First-principles data

HSE06@PBE run on Sn3S2Se4 in No. 8, two-dimensional structure, 1L finished: calculated band gap Eg = 1.48 eV
DFT-PBEsol run on NiRu5Ti4 in No. 123, Ru-site Fe (next to 4 Ni, 6 Ru and 4 Ti), 10% Fe-doped finished: lattice parameter a = 3.046 Å, unit-cell parameter c = 14.71 Å, ⟨d⟩ from the doped site to its 14 NNs = 2.730 Å, volumetric strain based on volume per atom = -0.667 %
DFT-PBE run on Al12Sb3PAs8 in No. 8 finished: mh* (harmonic average over directions) = 0.229 m₀, mixing energy relative to Al3PAs2 and Al3SbAs2 in the Imm2 structure = 6.485 meV per atom
DFT-PBEsol run on NbHfO4(100) surface in No. 119, 6.0 Å thick finished: density of states N(E) averaged over approximately EF ± 0.2 eV = 0.477 states/eV per atom
DFT-PBE run on Al4Ti in No. 71 finished: mean atomic volume = 16.4 Å^3/atom
SevenNet-l3i5 (machine-learned potential) run on NiMoP2 in No. 164, neutral antisite Ni on the Mo sublattice, biaxially strained by +0.8% in the (0001) plane (ordered-cell indices), supercell of 36 atoms, chemical potentials of the pure elements finished: ΔEf = 0.15 eV
rSCAN run on CsI (cesium iodide), slab cut parallel to the (001) plane, thickness ~12 Å, K replacing the outermost Cs atoms finished: calculated Eg (direct) = 4.132 eV
PBE0@PBE run on Na3Cl2Br(110) surface in No. 139, 11.4 Å thick finished: calculated Eg (direct) = 6.700 eV
DFT-PBEsol run on PbMgSeTe in R3m, neutral Te vacancy, 28-atom cell finished: mean outward relaxation of the nearest neighbours around the defect = -0.089 Å, maximum change in position of a host atom = 0.392 Å
DFT-PBEsol run on InAl3P2AsSb in No. 6 finished: me* = 0.15 m₀
PET-OMat-S (machine-learned potential) run on PdSeS in No. 29, neutral Pd vacancy defect, 24-site supercell, all Δμ = 0 relative to the elemental phases (remark: doubtful: it includes the strain energy of another functional's geometry) finished: ΔEf = 1.61 eV
DFT-PBEsol run on Al2Ga2P3Cl3, slab cut parallel to the (100) plane, thickness t ≈ 10 Å (ordered-cell indices), N substitution at the outermost P sites finished: nearest-neighbor distance averaged over all atoms = 2.064 Å, distance between the outermost atomic planes = 10.84 Å, substituent–host NN distance in the slab = 1.792 Å
DFT (r2SCAN) run on CdInGaSe4 in I-4 finished: calculated band gap Eg = 1.61 eV
DFT (r2SCAN) run on AgCsF3(100) surface in No. 140, 12.6 Å thick finished: nearest-neighbor distance averaged over all atoms = 2.266 Å, slab thickness d between the centres of the outermost atoms = 12.15 Å, separation of the closest pair of atoms = 2.004 Å
DFT (LDA) run on ordered Rb0.5K0.5Cl(110) surface in No. 123, 12.5 Å thick finished: E_surf = 0.16 J m-2
DFT (r2SCAN) run on double perovskite AgK2SbCl6 finished: calculated band gap Eg = 1.62 eV
DFT-PBEsol run on Nb2CN in Pmmn, neutral N vacancy, 32-atom cell finished: density of states N(E) averaged over approximately EF ± 0.4 eV = 0.403 states/eV per atom
SevenNet-l3i5 (machine-learned potential) run on Zn2CdMgO4 in No. 156 finished: incompressibility = 115 GPa
rev-vdW-DF2 run on RhAsI in No. 156 finished: density of states N(E) averaged over approximately EF ± 0.4 eV = 0.451 states/eV per atom
DFT (r2SCAN) run on Pd2AuInSn in P3m1, Fe substituting for Pd (next to 3 Au, 2 In, 3 Pd and 3 Sn), 1 in 12 finished: density of states N(E) averaged over approximately EF ± 0.4 eV = 0.420 states/eV per atom, spin polarisation near the Fermi level = -9.07 %, largest on-site spin moment = 2.632 μB
PW91 run on alpha-PbO2-type tin dioxide(001) surface in No. 60, 10.5 Å thick finished: EA = 6.60 eV; vs measured: SnO2 (P42/mnm): electron affinity 4.8 eV
DFT (LDA) run on AlGa4InN6 in No. 156, neutral Ga vacancy defect (site 1 of 4), 36-site supercell, all Δμ = 0 relative to the elemental phases (remark: doubtful: it includes the strain energy of another functional's geometry) finished: ΔEf = 7.67 eV
rVV10 run on HfCaSi2(010) surface in No. 38, 10.0 Å thick finished: density of states at the Fermi level = 0.570 states/eV per atom
DFT (r2SCAN) run on GaB2As3 in No. 156, B-site C (site 1 of 2), 1/8 substitution (remark: doubtful: the moment doesn't fit the electron count, so bands are partly filled on this k-mesh) finished: total spin magnetic moment of the cell = 0.555 μB, largest on-site spin moment = 0.137 μB